DFT results

ZnCd<sub>2</sub>Te<sub>3</sub> [Imm2], biaxially strained by -2% in the (010) plane; DFT-PBEsol (remark: without LO-TO splitting); highest phonon wavenumber at q = 0 (without LO–TO splitting): 182 cm⁻¹
Cu<sub>2</sub>La [P6/mmm], under 1 GPa pressure; DFT-PBE; lowest ω<sub>opt</sub>(Γ) (< 0 if imaginary): 113.3 cm⁻¹
Al<sub>3</sub>PAs<sub>2</sub> [Imm2]; TPSS; calculated electronic band gap: 1.51 eV
NbFeAl [Cm]; DFT-PBE; net spin moment: 0.00 μB/atom
FePb3S4 [Cmmm]; SevenNet-0 (machine-learned potential); VRH shear modulus G: 21.89 GPa; isotropic Young's modulus in the Voigt–Reuss–Hill (VRH) scheme: 58.28 GPa; ν<sub>H</sub>: 0.331; polycrystalline longitudinal sound velocity: 3.514 km s⁻¹; v<sub>t</sub> (polycrystal): 1.764 km s⁻¹; θ<sub>D</sub> from the mean sound velocity: 204.8 K
Co<sub>2</sub>Mo [Fd-3m], +1.5% uniaxial strain parallel to [001]; BLYP; density of states within about 0.2 eV of the Fermi energy: 1.661 states/eV per atom; spin polarization P close to the Fermi level: -20.54 %; maximum site-projected spin moment: 0.589 μ_B
ordered Hf<sub>0.25</sub>Ti<sub>0.75</sub>O<sub>2</sub> [Cmmm], -1% uniaxial strain parallel to [100]; PET-OMAD-S (machine-learned potential); volume per atom: 10.7 Å3/atom
bcc iron; DFT-PBEsol; bulk modulus B: 223 GPa [observed: bulk modulus = 170 GPa (isothermal)]
WAs2O7 [P21/c], +1.6% biaxial strain in the (010) plane; HSE06@PBE; calculated lowest direct band-gap energy E<sub>dir</sub>: 4.218 eV
MgZnO2 [R-3m], -2% uniaxial strain along [0001]; rigid-ion Morse (force field); volume per atom: 9.2 Å3/atom
ordered Hf<sub>0.75</sub>Zr<sub>0.25</sub>O<sub>2</sub> [P-4m2], under 12 GPa pressure; HSE03; calculated lowest direct band-gap energy E<sub>dir</sub>: 5.803 eV
ordered Zr<sub>0.25</sub>Ti<sub>0.75</sub>Si<sub>0.5</sub>Ge<sub>0.5</sub> [Pm], biaxially strained by -1% in the (001) plane; revPBE; calculated electronic band gap: 0.00 eV
Cu4Co3Ni [P4/mmm]; EAM (force field); bulk modulus B: 147 GPa
In5Al2P2As5 [R3m]; MACE-MPA-0 (machine-learned potential); VRH shear modulus G: 24.88 GPa; isotropic Young's modulus in the Voigt–Reuss–Hill (VRH) scheme: 65.70 GPa; elastic stiffness constant C<sub>11</sub>: 101.9 GPa; elastic stiffness constant C<sub>12</sub>: 43.70 GPa; elastic stiffness constant C<sub>13</sub>: 36.60 GPa; elastic stiffness constant C<sub>33</sub>: 111.9 GPa
zinc-blende AlAs [F-43m], -3% biaxial strain in the (001) plane, other dimensions held; DFT-PBE; strain energy: 21.82 meV per atom; mean in-plane stress (negative in compression): -5.230 GPa
Ga<sub>2</sub>CoFe [P4/mmm], -3.6% uniaxial strain parallel to [110]; DFT (LDA); net spin moment: 0.10 μB/atom